When a 2D sheet of Sn2SSe3 is calculated with hybrid DFT (HSE06) (remark: doubtful), the ionization potential (IP) is 6.47 eV.

When a 2D sheet of CdMgCl4 is calculated with rSCAN, the ionization potential (IP) is 8.42 eV.

When a sheet of BiSb3Se6 is calculated with DFT (LDA), the ionization potential (IP) is 5.57 eV.

We ran DFT (PBEsol) on a 2D sheet of Hf2TiSnS8 (under an in-plane biaxial strain of +3.2%) and found that its ionization potential (IP) is 6.52 eV.

We ran hybrid DFT (HSE06) on a 2D sheet of CaCdCl4 and found that its ionization potential (IP) is 9.01 eV.

We ran DFT (r2SCAN) on a 2D sheet of Sb4S3Se3 (under an in-plane biaxial strain of +2%) (remark: doubtful) and found that its ionization potential (IP) is 5.83 eV.

When a 2D sheet of HfZrS4 (under an in-plane biaxial strain of +1.5%) is calculated with DFT (r2SCAN), the ionization potential (IP) is 6.86 eV.

When a 2D sheet of ZrPtS4 is calculated with WC, the ionization potential (IP) is 5.94 eV.

When a 2D sheet of WMoO6 is calculated with HSE03 (remark: doubtful), the ionization potential (IP) is 8.79 eV.

When a sheet of WMoS2Se2 is calculated with revTPSS, the ionization potential (IP) is 5.54 eV.

We ran revPBE on a 2D sheet of GeSb2SeTe3 (under an in-plane biaxial strain of -1.5%) (remark: doubtful) and found that its ionization potential (IP) is 4.81 eV.

We ran WC on a 2D sheet of In4TeSeS2 (remark: doubtful) and found that its ionization potential (IP) is 5.54 eV.

When a 2D sheet of Sn2ZnO3 is calculated with DFT (PBE), the ionization potential (IP) is 5.17 eV.

We ran HSE06@PBE on a 2D sheet of As2Te3 and found that its ionization potential (IP) is 4.95 eV.

We ran DFT (LDA) on a 2D sheet of ZrS2 (ε = +4% along the shortest lattice translation, zero transverse strain) and found that its ionization potential (IP) is 6.52 eV.

We ran DFT (PBE) on a 2D sheet of WTe2 and found that its ionization potential (IP) is 4.69 eV.